the reaction Ru(tmm)(CO)3* → Ru(CO)3* + tmm* on Ru(10-15) precovered with 8.9 O per nm² (1.69 nm² cell, tmm: trimethylenemethane) was studied in rev-vdW-DF2 (remark: the layer has a lower arrangement that the search missed; the layer rearranges into a higher form than its reference, and a lower one may exist; the search may have missed a lower arrangement of the layer), where its Ru-C bond length in the transition state (breaking bond) equals 3.45 Å, its absolute value of the transition-state imaginary frequency, frozen slab equals 82 cm^-1, its transition-state net Bader charge of the adsorbate equals -0.41 e and its ZPE correction to Ea,fwd equals -0.06 eV.